crystal, space group, case, theory, magnetic-ion share of the DMFT DOS at the gap edge where that share is smaller (0 if gapless or if a wide band sets the gap) [%]
CrHf8B18, #166, "double counting: fixed, bands: r2scan, kelvin: 600", r2SCAN+DMFT at 600 K with a fixed double counting, 0.00
La2Pd3Cu2, Cmcm, -, PBEsol+DMFT at 600 K with a fixed double counting, 0.00